* strontium calcium oxide (SrCa<sub>5</sub>O<sub>6</sub>) [C2/m]: r2SCAN+rVV10 (remark: doubtful) electron effective mass m* 0.55 m₀
* rubidium indium bromide (RbInBr<sub>3</sub>) [Imm2]: PBEsol electron effective mass m* 1.09 m₀
* lithium tantalum ruthenium germanide (LiTaRuGe) [F-43m]: r2SCAN electron effective mass m* 0.38 m₀
* Mg<sub>2</sub>Ga<sub>2</sub>S<sub>2</sub>Se<sub>3</sub> [P-3m1]: r2SCAN+D3(BJ) electron effective mass m* 0.17 m₀
* Cu2HgSiSe4 [I-42m]: PBEsol+U electron effective mass m* 0.06 m₀
* BeZnGe<sub>2</sub>Sb<sub>4</sub> [I-4]: HSE06 (remark: doubtful) electron effective mass m* 0.18 m₀
* ordered Si<sub>0.5</sub>Ge<sub>0.1</sub>Sn<sub>0.4</sub> [I-4m2]: TASK electron effective mass m* 0.18 m₀
* Rb<sub>2</sub>AcYTe<sub>3</sub>S [Pm]: PBEsol electron effective mass m* 0.49 m₀
* Zn4SnSiO8 [I-4]: r2SCAN electron effective mass m* 0.29 m₀
* aluminum gallium nitride (AlGa<sub>5</sub>N<sub>6</sub>) [R3]: r2SCAN electron effective mass m* 0.21 m₀
* ordered Hg<sub>0.75</sub>Zn<sub>0.25</sub>S<sub>0.25</sub>Te<sub>0.75</sub> [Amm2]: HISS electron effective mass m* 0.06 m₀
* AlB<sub>4</sub>N<sub>5</sub> [I-4]: BEEF-vdW electron effective mass m* 0.43 m₀
* yttrium scandium aluminum nitride (YScAl<sub>2</sub>N<sub>4</sub>) [P4mm]: r2SCAN+D3(BJ)-ATM (remark: doubtful) electron effective mass m* 0.28 m₀
* Mg<sub>2</sub>CdSe<sub>2</sub>Te [Cmc2<sub>1</sub>]: PBEsol electron effective mass m* 0.15 m₀
* Ag2SbAlS4 [I-4, #82]: BEEF-vdW electron effective mass m* 0.87 m₀
* strontium molybdenum oxide (SrMo<sub>2</sub>O<sub>4</sub>) [I4<sub>1</sub>/amd]: HSE06 electron effective mass m* 0.98 m₀